Simulation summary

At the PBEsol ΔSCF on r²SCAN+rVV10 geometries level, a surface Al atom (bonded to 5 O, and to O of the adsorbate; 1.6 Å below the adsorbate-free surface's top heavy atom) beside intact adsorbed EtOH on (1-102) face of alpha-phase Al2O3, hydroxylated to 4.1 terminally bound and 4.1 bridge-bonded OH per nm² (adsorbed at an areal density of 0.82/nm²) shows an Al 2p3/2 binding energy shift relative to the substrate peak of 0.26 eV.